optB88-vdW//rev-vdW-DF2 predicts that the reaction cyclo[CCCHCHCHCH]* + O* → cyclo[CCCCHCHCH]* + OH* on Mo(321) (remark: not checked against measurements) has a ΔE$_{rxn}$ (species adsorbed separately) of 0.77 eV.